Calculated properties

Compound & Symmetry & Functional & Remark & ΔE$_{mix}$ vs. F-43m AlAs and F-43m AlSb [meV per atom] \\
\hline
Al$_{4}$SbAs$_{3}$ & P-43m & PBE0 & doubtful: it includes the strain energy of another functional's geometry & 32.80 \\